DFT results

vacancy-compensated Mg-doped Pca2₁ Hf0.5Zr0.5O2, Mg on 3.12% of cation sites and vacancies on 1.56% of O sites, clamped to the polar phase's (111) plane at -2% biaxial strain, in its own lowest orientation, one quasi-random Zr16Hf15MgO63 cell by r²SCAN (remark: not checked against measurements) → smallest pseudocubic lattice constant 5.024 Å, intermediate axis length of the pseudocubic unit cell 5.057 Å, longest pseudocubic lattice constant 5.211 Å
tetragonal ZrO2:Gd,Nb (P42/nmc, 3.12% Gd and 3.12% Nb relative to all cations), stress-free, one quasi-random Zr30GdNbO64 cell by GGA-PBEsol (remark: not checked against measurements) → smallest pseudocubic lattice constant 5.075 Å, intermediate axis length of the pseudocubic unit cell 5.081 Å, longest pseudocubic lattice constant 5.187 Å
charge-compensated Sc-doped tetragonal Hf0.5Zr0.5O2 (P42/nmc) with Sc on 6.25% of cation sites and vacancies on 1.56% of O sites, clamped to the polar phase's (111) plane at +3% biaxial strain, in its own lowest orientation, one quasi-random Hf15Zr15Sc2O63 cell by r²SCAN (remark: not checked against measurements; the tetragonal cell is distorted, and is tetragonal only on average) → smallest pseudocubic lattice constant 5.123 Å, intermediate axis length of the pseudocubic unit cell 5.133 Å, longest pseudocubic lattice constant 5.260 Å
monoclinic P21/c HfO2 doped with 6.25% Ti on the cation sites, clamped to the polar phase's (111) plane at -1% biaxial strain, in its own lowest orientation, one quasi-random Hf30Ti2O64 cell by GGA-PBEsol (remark: not checked against measurements; the monoclinic phase is strongly distorted) → smallest pseudocubic lattice constant 5.021 Å, intermediate axis length of the pseudocubic unit cell 5.133 Å, longest pseudocubic lattice constant 5.353 Å
tetragonal ZrO2:Y,Mo (P42/nmc, 12.5% Y and 6.25% Mo relative to all cations), stress-free, one quasi-random Zr26Y4Mo2O64 cell by LDA (remark: not checked against measurements) → smallest pseudocubic lattice constant 5.058 Å, intermediate axis length of the pseudocubic unit cell 5.085 Å, longest pseudocubic lattice constant 5.121 Å
Ca-doped monoclinic HfO2 (P21/c) with Ca on 3.12% of cation sites and charge-compensating vacancies on 1.56% of O sites, clamped to the polar phase's (111) plane at +3% biaxial strain, in its own lowest orientation, one quasi-random Hf31CaO63 cell by r²SCAN (remark: not checked against measurements) → smallest pseudocubic lattice constant 4.983 Å, intermediate axis length of the pseudocubic unit cell 5.158 Å, longest pseudocubic lattice constant 5.334 Å
orthorhombic antipolar ZrO2 (space group No. 61, Pbca) containing titanium on 6.25% of its cation sites, clamped to the polar phase's (001) plane at 0% biaxial strain, in its own lowest orientation, one quasi-random Zr30Ti2O64 cell by r²SCAN (remark: not checked against measurements) → smallest pseudocubic lattice constant 5.019 Å, intermediate axis length of the pseudocubic unit cell 5.053 Å, longest pseudocubic lattice constant 5.288 Å
monoclinic (P21/c) Hf0.5Zr0.5O2 with La on 6.25% of the cation sites and compensating vacancies on 1.56% of the O sites, clamped to the polar phase's (001) plane at 0% biaxial strain, in its own lowest orientation, one quasi-random Hf15Zr15La2O63 cell by r²SCAN (remark: not checked against measurements) → smallest pseudocubic lattice constant 5.078 Å, intermediate axis length of the pseudocubic unit cell 5.298 Å, longest pseudocubic lattice constant 5.310 Å
non-polar orthorhombic (Pbcn) Hf0.5Zr0.5O2 with Ce on 6.25% of the cation sites, clamped to the polar phase's (001) plane at -1% biaxial strain, in its own lowest orientation, one quasi-random Hf15Zr15Ce2O64 cell by r²SCAN+rVV10 (remark: not checked against measurements) → smallest pseudocubic lattice constant 5.016 Å, intermediate axis length of the pseudocubic unit cell 5.218 Å, longest pseudocubic lattice constant 5.649 Å
charge-compensated Ca-doped tetragonal HfO2 (P42/nmc) with Ca on 6.25% of cation sites and vacancies on 3.12% of O sites, clamped to the polar phase's (001) plane at 0% biaxial strain, in its own lowest orientation, one quasi-random Hf30Ca2O62 cell by GGA-PBEsol (remark: not checked against measurements; the tetragonal cell is distorted, and is tetragonal only on average) → smallest pseudocubic lattice constant 5.022 Å, intermediate axis length of the pseudocubic unit cell 5.076 Å, longest pseudocubic lattice constant 5.238 Å
ZrO2:(Y,Nb) in the polar Pca2₁ phase, on 6.25% and 6.25% of cation sites respectively, clamped to the polar phase's (001) plane at 0% biaxial strain, in its own lowest orientation, one quasi-random Zr28Y2Nb2O64 cell by r²SCAN (remark: not checked against measurements) → smallest pseudocubic lattice constant 5.080 Å, intermediate axis length of the pseudocubic unit cell 5.107 Å, longest pseudocubic lattice constant 5.293 Å
polar orthorhombic (Pca21) HfO2 with Ce on 6.25% of the cation sites, clamped to the polar phase's (111) plane at -1% biaxial strain, in its own lowest orientation, one quasi-random Hf30Ce2O64 cell by LDA (remark: not checked against measurements) → smallest pseudocubic lattice constant 4.992 Å, intermediate axis length of the pseudocubic unit cell 5.016 Å, longest pseudocubic lattice constant 5.173 Å
tetragonal Hf0.5Zr0.5O2:Y,Ta (P42/nmc, 6.25% Y and 6.25% Ta relative to all cations), clamped to the polar phase's (001) plane at 0% biaxial strain, in its own lowest orientation, one quasi-random Hf14Zr14Y2Ta2O64 cell by r²SCAN (remark: not checked against measurements; the tetragonal cell is distorted, and is tetragonal only on average) → smallest pseudocubic lattice constant 5.061 Å, intermediate axis length of the pseudocubic unit cell 5.098 Å, longest pseudocubic lattice constant 5.273 Å
monoclinic (P21/c) HfO2 with Ce on 12.5% of the cation sites, clamped to the polar phase's (001) plane at 0% biaxial strain, in its own lowest orientation, one quasi-random Hf28Ce4O64 cell by r²SCAN+rVV10 (remark: not checked against measurements) → smallest pseudocubic lattice constant 5.073 Å, intermediate axis length of the pseudocubic unit cell 5.272 Å, longest pseudocubic lattice constant 5.293 Å
t-phase ZrO2 (space group P42/nmc) with 6.25 cation% Ge, clamped to the polar phase's (111) plane at +1% biaxial strain, in its own lowest orientation, one quasi-random Zr30Ge2O64 cell by LDA (remark: not checked against measurements) → smallest pseudocubic lattice constant 5.032 Å, intermediate axis length of the pseudocubic unit cell 5.050 Å, longest pseudocubic lattice constant 5.150 Å
monoclinic (P21/c) HfO2 with Al on 12.5% of the cation sites and compensating vacancies on 3.12% of the O sites, with the dopants filling adjacent cation planes in turn, normal to the polar phase's a axis, stress-free, Hf28Al4O62 cell by r²SCAN+rVV10 (remark: not checked against measurements) → smallest pseudocubic lattice constant 5.084 Å, intermediate axis length of the pseudocubic unit cell 5.115 Å, longest pseudocubic lattice constant 5.211 Å